Computed values

Q: What does r²SCAN give for hexagonal Ti6ZnAs2 (space group P-62m)?
A: The enthalpy of formation is -0.66 eV atom⁻¹.

Q: What does r²SCAN give for tetragonal Bi2ScO4F (space group P4/mmm)?
A: The enthalpy of formation is -2.27 eV atom⁻¹.

Q: What does r²SCAN give for orthorhombic Ta8B11 (space group Imm2)?
A: The enthalpy of formation is -0.80 eV atom⁻¹.

Q: What does r2SCAN+rVV10 give for SrBi2 (space group Cmcm)?
A: The enthalpy of formation is -0.72 eV atom⁻¹.

Q: What does r²SCAN give for Pd2ZrTe4 (space group Cmcm)?
A: The enthalpy of formation is -0.56 eV atom⁻¹.

Task: estimate the r2SCAN+U result for Mn2ScInO6 (space group R3).
Answer: enthalpy of formation -2.43 eV atom⁻¹

Task: estimate the r²SCAN result for tetragonal CrPd14Ge (space group P4/mmm).
Answer: enthalpy of formation -0.13 eV atom⁻¹

Task: estimate the r²SCAN result for rhombohedral BaRhCu2 (space group R-3m).
Answer: enthalpy of formation -0.11 eV atom⁻¹

Q: What does r²SCAN give for monoclinic TlBiF4 (space group P21/m)?
A: The enthalpy of formation is -2.39 eV atom⁻¹.

Task: estimate the r2SCAN+rVV10 result for Ta2WS6 (space group C2/m).
Answer: enthalpy of formation -1.03 eV atom⁻¹

Q: What does r2SCAN+rVV10 give for monoclinic NaYBr4 (space group P2/m)?
A: The enthalpy of formation is -2.00 eV atom⁻¹.

Task: estimate the r²SCAN result for orthorhombic Ce2CuPuS5 (space group Cmc21).
Answer: enthalpy of formation -1.98 eV atom⁻¹

Q: What does r²SCAN give for Li3YNp2Se6 (space group C2/m)?
A: The enthalpy of formation is -1.82 eV atom⁻¹.

Task: estimate the r2SCAN+rVV10 result for HgAl2Cl8 (space group C2/c).
Answer: enthalpy of formation -1.55 eV atom⁻¹

Q: What does r²SCAN give for Ag4CuF6 (space group P4/mnc)?
A: The enthalpy of formation is -1.30 eV atom⁻¹.

Q: What does r²SCAN give for monoclinic Ba2W2N5 (space group C2/m)?
A: The enthalpy of formation is -0.92 eV atom⁻¹.